| Compound | Symmetry | System | Method | Remark | Net moment [μB per atom] |
|---|---|---|---|---|---|
| Cu2NiGeO5 | C2/m | - | DFT-PBEsol | doubtful: a reported test of magnetic order or of stability may not show what is said of it | 0.23 |
| Sn₂CoFeCu | Pmma | - | DFT-r2SCAN | - | 0.68 |
| VTeSe4 | C2/m | sheet, 2 layers | rVV10 | - | 0.17 |
| Co₆TaTi₅ | - | film with its surfaces parallel to the (010) planes, roughly 12 Å in thickness, a {110} face of the cubic parent, outermost cobalt substituted with nickel | DFT-r2SCAN | - | 0.43 |
| InCoIrHf | F-43m | - | DFT-r2SCAN | - | 0.26 |
| MoCsO₃ | P2₁/m | (110) surface plane, 8.0 Å thin film | DFT-r2SCAN | - | 0.20 |
| NiPt₂Co | - | film with its surfaces parallel to the (100) planes, thickness ≈ 9 Å, indexed as {110} in the underlying tetragonal cell | DFT-HSE06 | - | 0.99 |
| ZrMn₂Se₄ | P-1 | - | DFT-PBEsol | - | 1.12 |
| MoNiO₄ | Cmcm | - | DFT-HSE06 | - | 0.33 |
| Ni₅Ge | Cmmm | - | DFT-HSE06 | - | 0.58 |
| CeKSe₄ | P4/nbm | - | DFT-PBEsol | - | 0.16 |
| Co₅Fe₄ | I4/mmm | (100) surface plane, 8.4 Å thin film | DFT-r2SCAN | - | 2.36 |
| CoPt | I41/amd | (001) surface, 9.4 Å film | DFT-r2SCAN | - | 1.23 |
| Ni₄Co | I4/m | - | DFT (LDA) | - | 0.82 |
| Co₄Mn | P-1 | - | DFT-PBEsol | - | 1.84 |
| NiY₂BaO₅ | Immm | - | HISS | not the ground state | 0.22 |
| HgGd | Pm-3m | (110) surface plane, 10.4 Å thin film | DFT-r2SCAN | - | 3.96 |
| MnCoSe2 | P-4m2 | sheet, 4 layers | r²SCAN+rVV10 | doubtful: the run may have ended in a false, metastable or unconverged electronic or spin state | 1.43 |
| MoZr₂O₆ | C2/m | - | r²SCAN+rVV10 | - | 0.22 |
| RbSmC2O6 | C2/c | (001) surface, 6.7 Å film | HISS | - | 0.50 |
| Al₂MnV | F-43m | (110) surface plane, 4.1 Å thin film | DFT-PBEsol | - | 0.40 |
| MnNi2 | I41/amd | (001) surface, 10.8 Å film | DFT-PBEsol | - | 1.46 |
| VMgI₄ | P2/m | two-dimensional crystal, layer count 1 | HSE06+D3 | - | 0.50 |
| FeMnAs | F-43m | (110) surface plane, 5.7 Å thin film | DFT-r2SCAN | doubtful | 1.77 |